Formula & Case & Theory & Remark & Result \\
\hline
the reaction Ir(cyclo[C(CHCH3)CHCHCHCH])* → Ir* + cyclo[C(CHCH3)CHCHCHCH]* on Ir(211) & - & optB88-vdW//rev-vdW-DF2 & this method puts whole depositions too far uphill & reaction energy (each species adsorbed separately) 0.36 eV \\
gaseous Ir(SiH3) & name: (silyl)iridium & ωB97M-V//ωB97X-D3(BJ) & the singlet is spin-contaminated, so the true gap is probably about twice this & electronic energy of the singlet relative to the triplet 0.23 eV \\
hydrolytic cleavage of the silicon–germanium bond of the SiGe model compound SiH$_{2}$(OH)-GeH$_{3}$ by H2O in an aqueous medium & associative mechanism, in pure water, 3 extra water molecules treated explicitly & LC-ωPBE-D3(BJ)/SMD//B3LYP-D4 & this method missed its lab check; ωB97M-V's barriers for Ge and SiGe are far above those from measured etch rates & Gibbs energy barrier at 25 °C (largest rise from the reactants or any minimum reached first) 101.0 kJ/mol; log10 of the Eyring rate per bond in s⁻¹ (25 °C, in pure water) -4.9 \\
an isolated pair of neutral Kr and Tl atoms & lowest electronic state found, head-on collision, by centre-of-mass energy & scalar-relativistic ωB97M-V & not checked against measurements; lacks spin-orbit coupling, which matters here & distance of closest approach (at 1 eV) 2.551 Å; distance of closest approach (at 3 eV) 2.236 Å; distance of closest approach (at 10 eV) 1.876 Å; distance of closest approach (at 30 eV) 1.557 Å; distance of closest approach (at 100 eV) 1.231 Å \\